Relaxed structures from a DFT study of Zn on Al's site near the interface of amorphous Al2O3 on amorphous In3GaZn2O8

They can include metastable forms and reference structures, such as a clean host or a free molecule. Learned potentials proposed many of the starting structures, and made any amorphous part.

A periodic cell (Al103Ga20In60O316Zn41, charge +1), relaxed in HSE06:
540
Lattice="11 11 0 -11 11 0 0 0 26.1985" pbc="T T T"
O -3.459 9.455 0.244
O 0.326 10.044 0.197
O 0.321 21.062 0.21
O 7.533 9.468 0.256
In -2.76 3.513 0.403
In -2.755 14.52 0.396
O -5.471 7.174 0.607
O 5.531 7.178 0.596
In 2.583 3.76 0.652
In 2.585 14.755 0.663
Zn -4.071 11.216 0.798
Zn 6.915 11.227 0.806
Zn -7.412 11.34 0.766
Zn 3.593 11.351 0.769
O -1.753 5.158 1.017
Ga -5.256 5.296 1.049
O -1.763 16.173 1.021
Ga -5.257 16.3 1.038
In 3.471 7.466 1.096
O 1.322 7.704 1.131
In -1.613 9.079 1.073
O -5.005 14.199 1.136
In 3.461 18.466 1.09
O 1.308 18.707 1.135
In -1.621 20.097 1.091
O 5.997 14.185 1.152
O 3.872 5.225 1.415
In 0.106 6.005 1.402
O 3.875 16.22 1.421
In 0.098 17.004 1.42
Zn 0.059 2.42 1.607
Zn 0.067 13.409 1.616
O -1.813 2.259 1.723
O -7.732 9.674 1.742
O 3.277 9.679 1.741
O -1.805 13.256 1.702
Zn 1.339 9.707 1.939
O -7.698 13.038 1.912
O 3.314 13.041 1.92
Zn -9.668 9.711 1.951
O 1.053 3.986 2.26
O 1.054 14.97 2.277
O -1.515 7.474 2.396
O -5.137 11.124 2.427
O -1.541 18.493 2.41
O 5.877 11.136 2.453
O -2.131 10.494 2.567
O 8.871 10.499 2.604
O -10.136 11.807 2.579
O 0.887 11.786 2.57
Zn -2.516 5.716 2.72
Zn -2.537 16.732 2.719
O -4.456 5.671 2.753
In -5.635 13.122 2.765
In 5.362 13.137 2.804
O -4.478 16.676 2.752
O -7.087 7.27 3.14
O 3.955 7.278 3.146
Zn 4.166 5.175 3.417
Zn 4.135 16.193 3.423
Ga -0.665 11.087 3.493
Ga 10.343 11.094 3.52
Ga -8.643 12.541 3.472
Ga 2.365 12.533 3.475
Zn -2.119 13.721 3.528
Zn -2.099 2.71 3.557
O 0.61 6.512 3.609
In -6.731 9.438 3.573
O 0.26 9.44 3.62
In 4.298 9.47 3.558
O 0.572 17.495 3.603
O 0.263 20.442 3.636
O -3.826 12.958 3.944
O -1.53 4.499 4.03
O 7.173 12.978 3.968
O -1.558 15.503 4.014
Ga -0.767 7.734 4.101
In -3.735 10.701 4.144
Ga -0.791 18.731 4.114
O -4.852 8.93 4.183
O 6.155 8.961 4.229
In 7.293 10.715 4.178
O -6.261 14.492 4.174
O 4.747 14.534 4.215
In 0.679 4.454 4.303
Zn 2.363 7.111 4.295
O -7.484 11.336 4.284
O 3.595 11.386 4.285
In 0.655 15.433 4.317
Zn 2.313 18.104 4.285
In -4.537 6.911 4.58
In 6.439 6.927 4.583
O -0.94 12.495 4.591
O -0.971 1.467 4.651
O 2.705 5.274 4.832
O 2.67 16.276 4.835
O 1.779 2.587 4.881
O 1.798 13.582 4.877
O -2.429 7.154 4.998
O -2.454 18.145 5.007
O -8.043 8.689 5.229
O 2.981 8.728 5.209
Zn 1.213 9.493 5.358
Zn 1.201 20.485 5.383
O -2.166 10.195 5.575
O 8.841 10.173 5.636
In -4.693 13.881 5.605
In 6.365 13.91 5.645
O -4.095 5.009 5.685
O -4.158 16.001 5.667
O -0.136 8.117 5.881
O -0.142 19.091 5.884
Zn -6.684 11.499 6.038
O -4.666 11.496 5.976
Zn 4.4 11.528 6.044
In -2.049 16.004 6.038
In -1.996 5.001 6.062
O 6.443 11.54 6.054
In 3.118 3.881 6.219
In 3.179 14.864 6.168
O 0.153 4.872 6.29
O -5.79 6.946 6.269
O 5.196 6.977 6.284
O 0.095 15.853 6.287
Zn 1.158 1.589 6.5
In 9.121 12.045 6.531
In -1.834 12.079 6.452
Zn 1.201 12.605 6.522
O -6.49 13.386 6.608
O 4.577 13.4 6.633
O -2.882 13.966 6.735
O -2.851 2.982 6.818
In -2.09 8.433 6.818
O 1.227 10.675 6.832
O -9.794 10.661 6.866
In -2.096 19.415 6.862
Zn 0.412 6.602 7.054
In -7.1 8.234 7.113
In 3.931 8.318 7.106
Zn 0.382 17.573 7.056
Zn -5.086 5.488 7.32
Zn -5.15 16.477 7.293
O -0.397 2.02 7.489
O -0.372 12.995 7.5
O -1.612 6.439 7.637
O -6.675 10.271 7.597
O 4.367 10.341 7.617
O -1.661 17.417 7.632
O 2.16 13.861 7.728
O 2.12 2.827 7.762
O 1.828 7.806 7.823
O 1.808 18.753 7.865
O -3.787 8.764 7.968
O 7.197 8.796 7.996
In -4.563 10.764 7.979
O 4.171 4.703 8.076
In 6.486 10.815 8.072
O 4.222 15.727 8.071
Ga 0.959 9.499 8.183
Ga 0.948 20.467 8.208
O -2.658 11.593 8.349
O 8.4 11.621 8.524
O -0.794 9.176 8.734
In -7 13.517 8.697
In 4.035 13.571 8.703
O -0.788 20.084 8.726
In -3.233 13.798 8.829
O -4.112 4.852 8.934
O -5.052 12.727 8.929
In 7.822 13.844 8.924
O -4.183 15.833 8.912
O 5.994 12.767 9.001
In 0.37 2.986 9.077
In 0.377 14.044 9.07
O -6.592 8.001 9.21
O 4.379 8.088 9.222
Zn -2.361 16.612 9.245
Zn -2.314 5.643 9.253
O -1.564 14.857 9.683
O -1.462 3.927 9.841
Zn 2.318 7.579 9.761
In -4.432 8.155 9.85
O -9.169 9.645 9.835
O 1.838 9.694 9.804
In -7.031 10.074 9.837
Zn 2.226 18.524 9.823
In 6.564 8.177 9.87
In 3.975 10.161 9.852
In 4.853 5.203 10.018
O -7.701 12.033 9.972
O 3.273 12.115 9.983
In 4.777 16.274 10.024
In -1.739 11.153 10.114
O -4.927 10.178 10.172
O 6.086 10.196 10.232
Ga -0.855 8.114 10.294
O -0.131 12.367 10.34
Ga -0.873 19.103 10.314
O -0.078 1.352 10.397
O -2.489 7.23 10.415
In 9.226 11.25 10.375
O 1.787 14.805 10.369
O -2.507 18.221 10.405
O 1.704 3.737 10.453
O 0.525 6.95 10.504
Zn 1.513 11.474 10.639
Zn -9.436 11.45 10.673
O -6.443 14.28 10.727
O 4.591 14.33 10.726
O 0.489 17.955 10.668
Zn -5.06 12.63 10.92
O -3.048 12.715 10.852
O 3.206 6.334 10.99
Zn 5.993 12.838 10.997
O 8.024 12.905 11.014
O 3.175 17.346 11.048
O -4.999 6.524 11.13
O 6 6.525 11.114
O -1.28 9.589 11.42
Ga 2.942 13.828 11.541
O -1.181 20.566 11.521
Ga -8.044 13.865 11.611
In 1.407 5.396 11.684
In -1.782 13.979 11.842
In 1.378 16.351 11.844
In -1.626 3.236 11.993
O -7.283 9.526 12.018
O 3.709 9.531 11.989
Zn -3.14 17.416 12.14
Zn -3.159 6.508 12.177
In 4.483 7.498 12.238
In -6.53 7.476 12.29
O -8.873 12.382 12.333
O 2.087 12.352 12.297
O -0.172 15.003 12.426
O -3.072 15.552 12.589
O -3.025 4.651 12.736
O -4.789 8.528 12.748
O 6.219 8.566 12.703
Zn 5.517 10.347 12.696
O -5.655 12.219 12.69
O 5.351 12.229 12.686
O -0.14 4.572 12.838
Zn -5.494 10.327 12.796
O 2.845 15.138 12.832
O 2.797 4.228 12.86
Ga -1.171 9.134 13.209
O -0.916 1.636 13.329
O 0.551 8.42 13.282
O -0.987 12.396 13.294
Ga -1.088 19.968 13.292
O -2.3 7.677 13.513
O -2.33 18.61 13.498
In 2.406 9.396 13.6
Ga 0.834 12.433 13.594
Ga 0.902 1.462 13.658
In -8.547 9.407 13.654
O 0.601 19.375 13.747
O 3.449 7.512 13.973
O 0.863 16.669 14.015
O 3.392 18.486 14.004
Ga -5.101 13.021 14.219
O 5.565 14.818 14.237
O -5.349 14.873 14.242
Al -0.055 15.209 14.151
Al -3.692 4.198 14.283
Ga 5.875 12.959 14.252
Al -3.496 15.214 14.265
Zn 3.837 4.486 14.372
O -3.302 13.423 14.449
Zn 3.742 15.441 14.404
Al 0.168 4.305 14.549
O 1.33 10.918 14.536
O 7.672 13.452 14.513
In -3.901 8.523 14.625
In 7.108 8.559 14.571
O -9.669 10.927 14.557
O -4.656 10.469 14.679
O 6.315 10.5 14.677
O 0.916 13.867 14.744
O 1.058 2.848 14.839
O 1.477 5.627 14.823
Zn 0.32 7.34 14.756
O -1.563 9.97 14.828
O 9.424 9.984 14.794
O -1.576 15.491 15.005
Al 0.716 18.079 14.961
In -1.862 12.117 15.211
In 9.143 12.126 15.217
O -1.338 4.457 15.439
O -3.743 16.684 15.353
O -3.716 5.581 15.454
O -7.962 9.334 15.716
O 2.913 9.257 15.702
Al 3.727 7.637 15.779
O -0.837 18.26 15.85
Al -7.385 7.592 15.851
O -5.403 7.632 15.945
O 5.617 7.669 15.924
O -5.71 12.55 15.948
O 4.018 16.735 15.932
Al -2.046 16.946 15.935
O 4.01 5.784 15.95
O 1.671 6.553 15.987
O 5.223 12.552 15.974
O -1.028 7.307 16.05
Al -2.079 5.914 16.151
O 1.892 17.861 16.224
O 3.088 3.451 16.322
Al -9.19 10.474 16.263
Al 1.766 10.502 16.251
Al -4.833 11.034 16.316
Al 6.137 11.05 16.325
O 2.976 14.51 16.297
Al -1.255 19.981 16.276
Al 5.759 5.834 16.402
Al -1.358 9.044 16.376
Al -5.274 5.827 16.456
Al 1.199 13.63 16.513
Al 1.255 2.549 16.629
O 8.051 8.518 16.583
O -3.065 8.654 16.647
O -0.592 2.006 16.712
Al 2.426 5.043 16.73
O -0.633 13.069 16.692
Al 2.334 16.178 16.723
O -3.158 11.42 16.797
O 7.825 11.393 16.78
O 0.226 9.742 16.939
O -8.888 12.064 16.89
O 2.021 12.119 16.868
O 0.269 20.701 16.931
Al -6.404 13.816 16.991
Al 4.497 13.85 16.986
O 0.621 15.311 17.041
O 0.709 4.241 17.083
O -5.26 15.176 17.234
Al -1.221 3.586 17.319
O 5.69 15.158 17.28
O -5.558 9.843 17.401
O 5.45 9.803 17.374
Al -1.228 14.581 17.417
Al -4.547 8.274 17.516
Al 6.544 8.272 17.48
O -2.126 16.156 17.518
O -2.136 5.156 17.741
O 3.714 7.731 17.781
O 8.035 13.87 17.791
O -7.155 7.726 17.882
O -2.964 13.884 17.854
O -4.403 6.413 17.975
O -4.396 17.423 17.951
Al -3.733 15.452 18.119
Al -3.776 4.397 18.17
O -8.438 10.209 18.248
O 2.556 10.243 18.193
Al 4.034 9.367 18.325
Al 7.903 12.222 18.337
Al -6.94 9.381 18.375
Al -3.093 12.228 18.362
O 2.525 5.303 18.455
O -6.781 12.996 18.479
O 4.157 13.012 18.471
O 2.517 16.294 18.469
Al 0.795 9.626 18.666
Al -8.444 12.081 18.732
Al 2.501 12.111 18.716
Al 0.808 20.602 18.678
O 1.437 2.528 18.76
O 1.402 13.571 18.798
Al 2.66 6.951 18.969
Al 2.685 17.953 18.969
O -0.781 3.477 19.148
Al 1.067 4.349 19.077
O 1.279 7.994 19.119
O 6.436 11.611 19.135
Al 1.078 15.369 19.11
O 6.8 8.549 19.23
O -4.535 11.598 19.178
O -0.816 14.499 19.204
O 1.297 18.984 19.165
O -4.242 8.54 19.267
O -0.885 9.104 19.268
O -0.871 20.091 19.28
O 0.026 5.758 19.437
O -1.683 11.889 19.378
O 9.306 11.882 19.357
Al -0.128 1.834 19.511
Al -0.132 12.855 19.55
O 0.009 16.754 19.461
O -10.241 11.192 19.558
O 0.773 11.211 19.553
Al -3.832 6.814 19.708
Al -3.815 17.818 19.693
O -3.57 4.727 19.905
Al -1.602 5.043 19.874
Al -0.382 7.439 19.893
O -3.524 15.766 19.867
Al -0.364 18.441 19.918
O -2.116 6.813 20.013
Al -5.93 12.541 19.994
Al 5.035 12.541 19.976
Al -1.592 16.051 19.975
O -2.106 17.819 20.036
O 4.488 9.345 20.108
O -6.505 9.371 20.159
Al -4.654 10 20.309
Al 6.342 10 20.273
Al -1.55 10.36 20.273
Al 9.454 10.359 20.261
O -7.669 11.876 20.418
O 3.306 11.87 20.406
O 3.398 6.787 20.545
O 3.4 17.788 20.567
O 1.817 4.3 20.88
O -5.106 6.404 20.892
O 5.895 6.402 20.86
O 1.808 15.32 20.915
O 7.935 10.224 21.047
O -5.103 13.85 20.976
O 5.861 13.831 20.981
O -3.056 10.214 21.074
O 0.429 1.906 21.248
Al -6.204 7.781 21.312
Al 4.793 7.774 21.294
O 0.427 12.905 21.279
Al 6.096 15.641 21.335
Al -4.895 15.652 21.328
O -5.451 11.383 21.399
O 5.53 11.362 21.362
O 2.041 9.811 21.534
Al -7.244 10.477 21.5
Al 3.758 10.47 21.475
Al -10.081 11.193 21.464
Al 0.937 11.19 21.461
O -1.21 4.652 21.582
Al 2.906 5.494 21.634
O 0.111 7.444 21.601
O -8.963 9.827 21.555
O -1.193 15.644 21.646
O 0.115 18.436 21.631
O -0.611 10.414 21.736
O 10.371 10.421 21.74
Al 2.909 16.508 21.664
O 6.13 8.805 21.936
O -4.869 8.812 21.976
Al 1.338 3.1 22.08
Al 1.34 14.104 22.102
O 4.327 4.583 22.207
O 4.322 15.58 22.229
Al -4.512 12.698 22.315
Al 6.477 12.676 22.307
Al 1.656 8.152 22.381
Al 1.658 19.165 22.399
Al 0.053 5.762 22.479
Al 0.074 16.767 22.535
O -7.414 8.293 22.587
O 3.588 8.276 22.573
Al 7.51 9.594 22.637
Al -3.48 9.59 22.665
O -2.857 13.308 22.705
O 8.134 13.304 22.683
O -3.861 4.855 22.84
O 1.834 6.3 22.774
O -3.852 15.867 22.833
O 1.848 17.317 22.815
Al -2.209 4.122 22.953
O -8.276 13.433 23.016
O 2.723 13.417 23.022
Al -2.209 15.116 22.997
O 0.578 4.049 23.306
O -7.056 10.929 23.297
O 3.946 10.915 23.281
O 0.605 15.056 23.342
Al -0.583 9.998 23.429
O -10.018 11.431 23.425
O 0.989 11.404 23.427
Al -0.603 21.004 23.431
O -2.059 8.907 23.471
O 6.976 11.092 23.535
Al -6.887 14.407 23.518
Al 4.112 14.391 23.525
O -2.076 19.912 23.46
O -4.001 11.096 23.568
O -1.242 5.891 23.725
O -5.446 13.391 23.691
O 5.547 13.37 23.693
O -1.233 16.899 23.765
O 0.703 8.795 23.851
Al -8.389 11.871 23.878
Al 2.617 11.853 23.875
O 0.692 19.816 23.863
O 4.964 6.446 24.064
O -6.035 6.455 24.081
Al -4.496 5.765 24.239
Al -6.902 7.919 24.215
Al 4.103 7.914 24.205
Al -4.492 16.774 24.235
Al -5.622 10.813 24.342
Al 5.375 10.814 24.335
Al -2.479 12.51 24.265
Al 8.539 12.55 24.257
Al -1.797 7.379 24.404
Al -1.802 18.395 24.412
O -1.689 3.366 24.587
O -1.195 11.32 24.56
O 9.796 11.329 24.558
O -1.679 14.363 24.611
O -3.491 7.118 24.834
O -5.657 9.11 24.813
O 5.347 9.107 24.798
O -3.496 18.13 24.831
Al 0.05 3.826 24.95
Al 0.057 14.819 24.975
O 2.781 8.044 25.341
O -7.011 14.39 25.301
O 3.989 14.381 25.308
O 2.771 19.055 25.346
Al 0.496 0.592 25.352
Al 0.504 11.582 25.355
O 2.322 11.595 25.548
O -4.436 4.623 25.592
Al 0.98 8.393 25.612
O -8.687 11.612 25.55
O 7.44 12.792 25.642
Al -5.336 13.579 25.592
Al 5.665 13.577 25.598
O -4.426 15.633 25.584
Al 0.967 19.409 25.624
O -3.563 12.789 25.651
O 0.408 2.309 25.845
O -0.777 7.756 25.785
Al -4.497 8.212 25.813
Al 6.505 8.225 25.811
O -5.836 11.762 25.829
O 5.169 11.754 25.831
O -0.793 18.787 25.793
O 0.429 13.298 25.853
O 1.007 4.916 25.956
O 1.005 15.913 25.983
